Computed values

1. ScInTe3 (#62), temperature: 300, grain: 20: r²SCAN max. principal κL (300 K, BTE, r2SCAN) 3.43 W/mK, r2SCAN-BTE orientationally averaged lattice thermal conductivity at 300 K in the isotopically pure limit 1.73 W/mK, four-phonon (4ph) share of scattering among the phonons responsible for heat transport at 300 K from the Peierls–Boltzmann equation in r2SCAN 11.5 %, phonon mean free path at 50% cumulative lattice thermal conductivity at 300 K (BTE, r2SCAN) 34.0 nm, lattice thermal conductivity κa at 300 K from r2SCAN BTE calculations 0.80 W/mK, κph(300 K) parallel to b from the Peierls–Boltzmann equation at the r²SCAN level 3.43 W/mK
2. TbWFe11 (#44): r²SCAN calculated density 9.16 g cm⁻³, energy relative to the most stable decomposition products 59 meV/atom, density of states at the Fermi level 0.62 per eV per atom
3. Ba6Rh2Ag (#162): r²SCAN calculated density 4.68 g cm⁻³, energy relative to the most stable decomposition products 21 meV/atom, energy of cohesion 3.10 eV per atom, density of states at the Fermi level 0.64 per eV per atom
4. Ba2IrO3 (Immm): r²SCAN total magnetic moment per atom 0.0 μ_B/atom
5. Ba4GaO (Cmcm), (011) surface: r²SCAN vacuum work function 2.2 eV
6. Mg2NbN3 (#15): HSE06 theoretical E_gap 2.0 eV
7. orthorhombic zinc silicon nitride: r²SCAN+D4 enthalpy of formation -1.0 eV per atom
8. Mg3IrO6 (#148): r²SCAN αV/3 at 300 K (r2SCAN, full QHA) 9.6 ppm/K, percentage of the positive CTE contribution offset by negative-Grüneisen modes at 300 K (r2SCAN) 0.00 %